DFT results

According to r2SCAN ΔSCF, a Zn atom (neighbours O at 1.98, 2.01, 2.04, 2.12 and 2.22 Å; nearest metal In at 3.06 Å) in amorphous mixed oxide of indium, gallium and zinc in the atomic proportions 3:2:1 (pristine, quenched model 6) (remark: not checked against measurements; a learned potential made the glass) has a Zn 2p BE shift vs. mean Zn BE of the defect-free film of -0.47 eV.